| Compound | Symmetry | System | Functional | Remark | Result |
|---|---|---|---|---|---|
| V₂Pd | Fd3̄m, No. 227 | - | PET-OMat-S (machine-learned potential) | - | bulk modulus K 159 GPa |
| Sr2HfPtO6 | C2/m | -1.5% biaxial strain in the (001) plane | PBEsol | without LO-TO splitting | ω_max(Γ) 817 1/cm |
| CaLaCd₂ | Fm3̄m, No. 225 | - | r2SCAN | - | ρ(300 K) 30.1 micro-ohm cm |
| Zr2TaNbGe2 | Immm | -3% biaxial strain in the (001) plane | r2SCAN | - | D(E) averaged from about 0.2 eV below to about 0.2 eV above EF 0.415 states/eV per atom; strain-induced change in total energy 37.45 meV atom⁻¹; mean in-plane normal stress in the tension-positive convention -11.40 GPa |
| InGa₃P₂Sb₂ | P3m1, No. 156 | (0001) in-plane biaxial strain of -1.5% | HSE06 | - | cell volume per atom 25.3 Å3/atom |
| Sr₄N₂HI | R3̄m, No. 166 | - | LDA (VWN) | doubtful | harmonic average of the effective mass of holes over crystal directions 3.725 m_0 |
| Ca₂Zn₂O₂SeTe | P3m1, No. 156 | - | PET-OMat-S (machine-learned potential) | - | c44 20.15 GPa; Poisson's ratio from the Hill-averaged bulk and shear moduli 0.299; longitudinal sound velocity vl (polycrystalline) 4.401 km/s; vt (polycrystal) 2.356 km/s; Debye characteristic temperature from elastic data 285.7 K |
| Ga₄AlP₃As₂ | R3m, No. 160 | - | MACE-MPA-0+D3(BJ) (machine-learned potential) | without LO-TO splitting | ω_max(Γ) 422 1/cm |